Simulation summary

| formula | space group | case | functional | remark | result |
|---|---|---|---|---|---|
| intermetallic Ni2Al3 | P-3m1 | Fe impurity, chemical potentials bounded by the elemental phases or spontaneous vacancy formation, competing compounds not considered | optB86b-vdW on r²SCAN geometries | the same calculation in r2SCAN missed its lab check | activation energy for Al-vacancy-mediated diffusion at equilibrium under Ni-rich conditions, referenced to the most stable site 2.76 eV; equilibrium activation energy for diffusion by the Al vacancy mechanism, relative to its most stable site (Al-rich limit) 6.08 eV |
| niobium trialuminide | I4/mmm | Si impurity, chemical potentials bounded by the elemental phases or spontaneous vacancy formation, competing compounds not considered | DFT-r2SCAN | this method missed its lab check | activation energy for Al-vacancy-mediated diffusion at equilibrium under Nb-rich conditions, referenced to the most stable site 2.71 eV; equilibrium activation energy for diffusion by the Al vacancy mechanism, relative to its most stable site (Al-rich limit) 3.35 eV |
| Al3Sc | Pm-3m | dissolved Zr, rich limits set by the pure elements or spontaneous vacancies, ignoring other compounds | DFT-r2SCAN | this method missed its lab check; this route is in doubt | equilibrium activation energy for diffusion by the Al vacancy mechanism, relative to its most stable site (Al-rich limit) 5.88 eV; activation energy for Al-vacancy-mediated diffusion at equilibrium under Sc-rich conditions, referenced to the most stable site 2.60 eV |